Q: What does DFT-r2SCAN give for Ga₂CoY [Cmcm, No. 63] (wavelength: 633, thickness: 10)?
A: The least plasma energy over polarisations is 1.85 eV, the ratio of the second-greatest to the greatest of the three principal plasma energies is 0.56, the reflectance at 633 nm is 51 %, the plasmonic quality −ε1/ε2 at 633 nm is 0.00, the lightness L* is 78 and the redness a* is -3.

Q: What does r²SCAN+rVV10 give for Pr3SbTe2 [Immm]?
A: The least plasma energy over polarisations is 4.25 eV, the ratio of the second-greatest to the greatest of the three principal plasma energies is 0.93, the share of sunlight that a flat surface absorbs is 55 %, the transmittance of daylight through a film 10 nm thick is 60 %, the plasmonic quality −ε1/ε2 at 633 nm is 0.00 and the reflectance at 633 nm is 18 %.

Q: What does DFT-PBEsol give for SnNbTi₂ [Cmcm, No. 63] (wavelength: 633, thickness: 10)?
A: The least plasma energy over polarisations is 2.79 eV, the ratio of the second-greatest to the greatest of the three principal plasma energies is 0.91, the reflectance at 633 nm is 55 %, the plasmonic quality −ε1/ε2 at 633 nm is 0.00, the lightness L* is 78 and the redness a* is 0.00.

Task: estimate the DFT-PBEsol result for Ga₂Pd₂Ca₃ [Pbcm, No. 57] (wavelength: 633, thickness: 10).
Answer: least plasma energy over polarisations 1.55 eV, ratio of the second-greatest to the greatest of the three principal plasma energies 0.70, reflectance at 633 nm 67 %, plasmonic quality −ε1/ε2 at 633 nm 0.74, lightness L* 85 and redness a* -3

Task: estimate the DFT-PBEsol result for ZrSc₄N₄ [I4/m, No. 87] (wavelength: 555, thickness: 200).
Answer: least plasma energy over polarisations 2.71 eV, ratio of the second-greatest to the greatest of the three principal plasma energies 1, reflectance at 555 nm 22 %, plasmonic quality −ε1/ε2 at 555 nm 0.00, lightness L* 58 and redness a* 20

Q: What does r²SCAN+rVV10 give for YZnSn [P63/mmc] (wavelength: 633, thickness: 10)?
A: The least plasma energy over polarisations is 1.69 eV, the ratio of the second-greatest to the greatest of the three principal plasma energies is 1, the reflectance at 633 nm is 58 %, the plasmonic quality −ε1/ε2 at 633 nm is 0.00, the lightness L* is 78 and the redness a* is 4.

Q: What does DFT-r2SCAN give for TaWS4 [P-6m2]?
A: The least plasma energy over polarisations is 1.06 eV, the ratio of the second-greatest to the greatest of the three principal plasma energies is 1, the share of sunlight that a flat surface absorbs is 69 %, the transmittance of daylight through a film 10 nm thick is 56 %, the plasmonic quality −ε1/ε2 at 633 nm is 0.00 and the reflectance at 633 nm is 31 %.

Q: What does DFT-r2SCAN give for CoZrH₃ [Cmcm, No. 63] (wavelength: 633, thickness: 10)?
A: The least plasma energy over polarisations is 1.47 eV, the ratio of the second-greatest to the greatest of the three principal plasma energies is 0.87, the reflectance at 633 nm is 47 %, the plasmonic quality −ε1/ε2 at 633 nm is 0.00, the lightness L* is 74 and the redness a* is 0.00.

Task: estimate the DFT-r2SCAN result for Ti₁₁O₁₈ [P1, No. 1] (wavelength: 633, thickness: 10).
Answer: least plasma energy over polarisations 0.94 eV, ratio of the second-greatest to the greatest of the three principal plasma energies 0.83, width of the clear window above the lowest plasmon 1.57 eV, reflectance at 633 nm 51 %, plasmonic quality −ε1/ε2 at 633 nm 0.67 and lightness L* 69

Task: estimate the DFT-r2SCAN result for La₃SbSe₂ [C2/m, No. 12].
Answer: least plasma energy over polarisations 3.38 eV, ratio of the second-greatest to the greatest of the three principal plasma energies 0.93, share of sunlight that a flat surface absorbs 58 %, transmittance of daylight through a film 10 nm thick 57 %, plasmonic quality −ε1/ε2 at 633 nm 0.00 and reflectance at 633 nm 21 %

Task: estimate the DFT-r2SCAN result for MnCu₂S₃ [Fdd2, No. 43].
Answer: least plasma energy over polarisations 3.75 eV, ratio of the second-greatest to the greatest of the three principal plasma energies 1, share of sunlight that a flat surface absorbs 52 %, transmittance of daylight through a film 10 nm thick 74 %, plasmonic quality −ε1/ε2 at 633 nm 0.00 and reflectance at 633 nm 7 %

Task: estimate the DFT-PBEsol result for AlMgY₃ [Cmcm, No. 63] (wavelength: 555, thickness: 200).
Answer: least plasma energy over polarisations 1.93 eV, ratio of the second-greatest to the greatest of the three principal plasma energies 0.97, reflectance at 555 nm 55 %, plasmonic quality −ε1/ε2 at 555 nm 0.13, lightness L* 78.7 and redness a* 0.00